Ca1 Ge2 Mg1 Rh2 (P-3m1) by GGA-PBEsol → elastic constant C33 106.4 GPa, elastic constant C44 40.91 GPa, Drude plasma energy (mean over directions) 4.741 eV, Drude plasma energy (in the basal plane) 5.319 eV, Drude plasma energy (along c) 3.292 eV, resistivity times mean free path, ρλ (mean over directions) 12.67 10⁻¹⁶ Ω m²
Cd2 Ge1 Sc1 (P4/mmm) by LDA → elastic constant C33 113.4 GPa, elastic constant C44 40.98 GPa, Poisson's ratio (Hill average) 0.295, longitudinal speed of sound in a polycrystal 4.313 km/s, transverse speed of sound in a polycrystal 2.325 km/s, elastic Debye temperature 290.4 K
N2 S1 Sn1 Y4 (P-6m2) by GGA-PBEsol → elastic constant C33 216.2 GPa, elastic constant C44 75.54 GPa, Poisson's ratio (Hill average) 0.236, longitudinal speed of sound in a polycrystal 5.940 km/s, transverse speed of sound in a polycrystal 3.493 km/s, elastic Debye temperature 433.6 K
Ag3 Cu1 (P4/mmm) by r²SCAN → elastic constant C33 128.3 GPa, elastic constant C44 51.15 GPa, Poisson's ratio (Hill average) 0.367, longitudinal speed of sound in a polycrystal 3.941 km/s, transverse speed of sound in a polycrystal 1.805 km/s, elastic Debye temperature 241.0 K
CaMg2Cu2 (I4/mmm) by HSE → elastic constant C33 69.68 GPa, elastic constant C44 21.08 GPa, Poisson's ratio (Hill average) 0.347, longitudinal speed of sound in a polycrystal 4.397 km/s, transverse speed of sound in a polycrystal 2.127 km/s, elastic Debye temperature 257.1 K
Na2YScS4 (P-3m1) by GGA-PBEsol → elastic constant C33 87.22 GPa, elastic constant C44 17.93 GPa, Poisson's ratio (Hill average) 0.269, longitudinal speed of sound in a polycrystal 5.442 km/s, transverse speed of sound in a polycrystal 3.058 km/s, elastic Debye temperature 366.6 K
Cd1 Mn2 O6 Ti1 (R3) by GGA-PBEsol → elastic constant C33 211.5 GPa, elastic constant C44 47.87 GPa, largest spin moment on one atom 3.875 μB, Poisson's ratio (Hill average) 0.347, longitudinal speed of sound in a polycrystal 6.698 km/s, transverse speed of sound in a polycrystal 3.240 km/s
Al1 As1 Ga4 N4 (I-4m2) by GGA-PBEsol → elastic constant C33 190.8 GPa, elastic constant C44 87.12 GPa, Poisson's ratio (Hill average) 0.300, Vickers hardness (empirical estimate) 10.42 GPa, longitudinal speed of sound in a polycrystal 6.577 km/s, transverse speed of sound in a polycrystal 3.517 km/s
Ba1 Bi1 Li2 P1 (I4mm) by GGA-PBEsol → elastic constant C33 55.89 GPa, elastic constant C44 32.23 GPa, Poisson's ratio (Hill average) 0.190, longitudinal speed of sound in a polycrystal 3.693 km/s, transverse speed of sound in a polycrystal 2.285 km/s, elastic Debye temperature 261.3 K
I3 Li2 Tl1 (P-4m2) by LDA → elastic constant C33 31.95 GPa, elastic constant C44 4.21 GPa, Poisson's ratio (Hill average) 0.369, longitudinal speed of sound in a polycrystal 2.338 km/s, transverse speed of sound in a polycrystal 1.065 km/s, elastic Debye temperature 112.8 K
Sc2ZrNbGe2 (P-4m2) by HSE → elastic constant C33 230.3 GPa, elastic constant C44 67.17 GPa, Poisson's ratio (Hill average) 0.276
HfV2C2 (R-3m) by GGA-PBEsol → elastic constant C33 425.3 GPa, elastic constant C44 82.24 GPa, Poisson's ratio (Hill average) 0.277, longitudinal speed of sound in a polycrystal 6.548 km/s, transverse speed of sound in a polycrystal 3.635 km/s, elastic Debye temperature 536.2 K
Al3 Si2 Y3 Zn1 (P-62m) by GGA-PBEsol → elastic constant C33 156.7 GPa, elastic constant C44 79.17 GPa, Poisson's ratio (Hill average) 0.237, longitudinal speed of sound in a polycrystal 6.066 km/s, transverse speed of sound in a polycrystal 3.561 km/s, elastic Debye temperature 439.8 K
AlIn5N6 (R3) by GGA-PBEsol → elastic constant C33 243.4 GPa, elastic constant C44 54.82 GPa, Poisson's ratio (Hill average) 0.312, Vickers hardness (empirical estimate) 9.331 GPa, longitudinal speed of sound in a polycrystal 5.889 km/s, transverse speed of sound in a polycrystal 3.076 km/s
Ba1 Hg1 In3 (I-4m2) by r²SCAN → elastic constant C33 64.05 GPa, elastic constant C44 10.19 GPa, Poisson's ratio (Hill average) 0.357, longitudinal speed of sound in a polycrystal 2.720 km/s, transverse speed of sound in a polycrystal 1.281 km/s, elastic Debye temperature 138.6 K
Re3 Ti5 (P4/mmm) by GGA-PBEsol → elastic constant C33 262.1 GPa, elastic constant C44 46.35 GPa, Poisson's ratio (Hill average) 0.349, longitudinal speed of sound in a polycrystal 4.936 km/s, transverse speed of sound in a polycrystal 2.378 km/s, elastic Debye temperature 320.7 K
Ag2 Cu1 Sb1 Te4 (I-42m) by GGA-PBEsol → elastic constant C33 60.48 GPa, elastic constant C44 18.20 GPa, Poisson's ratio (Hill average) 0.399, longitudinal speed of sound in a polycrystal 3.235 km/s, transverse speed of sound in a polycrystal 1.324 km/s, elastic Debye temperature 143.2 K
Sc1 Sn1 Y1 (P4/nmm) by HSE → elastic constant C33 162.6 GPa, elastic constant C44 42.78 GPa, Poisson's ratio (Hill average) 0.218, longitudinal speed of sound in a polycrystal 5.021 km/s, transverse speed of sound in a polycrystal 3.016 km/s, elastic Debye temperature 333.4 K
Nb4N2PAs (P-6m2) by GGA-PBEsol → elastic constant C33 363.7 GPa, elastic constant C44 134.2 GPa, Poisson's ratio (Hill average) 0.312, longitudinal speed of sound in a polycrystal 6.795 km/s, transverse speed of sound in a polycrystal 3.551 km/s, elastic Debye temperature 497.0 K
Hg1 W8 (I4/mmm) by GGA-PBEsol → elastic constant C33 461.9 GPa, elastic constant C44 134.3 GPa, Poisson's ratio (Hill average) 0.359
Ti2BP (P63/mmc) by HSE → elastic constant C33 350.0 GPa, elastic constant C44 158.5 GPa, Poisson's ratio (Hill average) 0.236, longitudinal speed of sound in a polycrystal 8.579 km/s, transverse speed of sound in a polycrystal 5.044 km/s, elastic Debye temperature 703.4 K
Al2 Fe1 Si1 (P6_3/mmc) by GGA-PBEsol → elastic constant C33 289.7 GPa, elastic constant C44 82.13 GPa, Poisson's ratio (Hill average) 0.308, longitudinal speed of sound in a polycrystal 7.538 km/s, transverse speed of sound in a polycrystal 3.970 km/s, elastic Debye temperature 560.4 K
TaRu5Al4 (P4/mmm) by GGA-PBEsol → elastic constant C33 374.3 GPa, elastic constant C44 118.2 GPa, Poisson's ratio (Hill average) 0.280, longitudinal speed of sound in a polycrystal 6.319 km/s, transverse speed of sound in a polycrystal 3.492 km/s, elastic Debye temperature 483.9 K
C1 Mo1 N1 Ti1 (R-3m) by GGA-PBEsol → elastic constant C33 456.2 GPa, elastic constant C44 207.0 GPa, Poisson's ratio (Hill average) 0.291, longitudinal speed of sound in a polycrystal 8.564 km/s, transverse speed of sound in a polycrystal 4.650 km/s, elastic Debye temperature 722.3 K